When Li3PH(BH4) (space group Cm) is calculated with r2SCAN+rVV10, the magnetic moment is 0.0 μB/atom.
We ran r²SCAN on Li3PS4 (space group Pmn21) and found that its magnetic moment is 0.0 μB/atom.
When CdSb2S3I2 (space group C2/m) is calculated with r2SCAN+D4, the magnetic moment is 0.0 μB/atom.
We ran r2SCAN+rVV10 on Hf(CN2)2 (space group Pn-3m) and found that its magnetic moment is 0.0 μB/atom.
When KCaH3 (space group Pm-3m) is calculated with r2SCAN+rVV10, the magnetic moment is 0.0 μB/atom.
When CaZnBr4 (space group I41/a) is calculated with r2SCAN+rVV10, the magnetic moment is 0.0 μB/atom.
We ran r2SCAN+rVV10 on TlNbOF4 (space group Pbcm) and found that its magnetic moment is 0.0 μB/atom.
We ran r²SCAN on LiAlSi2O6 (space group P43) and found that its magnetic moment is 0.0 μB/atom.
When Mg2RuH6 (space group Fm-3m) is calculated with r²SCAN, the magnetic moment is 0.0 μB/atom.
We ran r2SCAN+rVV10 on ZnTe (space group Pm-3m) and found that its magnetic moment is 0.0 μB/atom.
We ran r²SCAN on ScCo2B2C (space group I4/mmm) and found that its magnetic moment is 0.0 μB/atom.
When delafossite CuCrO2 is calculated with r2SCAN+U, the magnetic moment is 0.0 μB/atom.
When vacancy-ordered double perovskite Rb2TeCl6 (space group Fm-3m) is calculated with r2SCAN+rVV10, the magnetic moment is 0.0 μB/atom.
We ran r2SCAN+rVV10 on Cs3Sn2Br9 (space group P63mc) and found that its magnetic moment is 0.0 μB/atom.
When GeSbTe2Cl (space group R3m) is calculated with r2SCAN+rVV10, the magnetic moment is 0.0 μB/atom.
We ran r²SCAN on Y4PdTe4 (space group P-43m) and found that its magnetic moment is 0.0 μB/atom.
We ran r²SCAN on Li2ZnGeO4 (space group Pc) and found that its magnetic moment is 0.0 μB/atom.
When Tl2BiInS4 (space group R-3m) is calculated with r²SCAN, the magnetic moment is 0.0 μB/atom.
When Y3C4Cl2 (space group C2/m) is calculated with r2SCAN+rVV10, the magnetic moment is 0.0 μB/atom.
When Cs2SnO3 (space group Cmcm) is calculated with r2SCAN+rVV10, the magnetic moment is 0.0 μB/atom.
When RbSr3BiO6 (space group R-3c) is calculated with r²SCAN, the magnetic moment is 0.0 μB/atom.
When NdRh3P (space group P4mm) is calculated with r²SCAN (remark: 4f moments left out), the magnetic moment is 0.0 μB/atom.
When Tl3(TeO3)F (space group R3) is calculated with r²SCAN, the magnetic moment is 0.0 μB/atom.
When CaPd3H (space group Pm-3m) is calculated with r²SCAN, the magnetic moment is 0.0 μB/atom.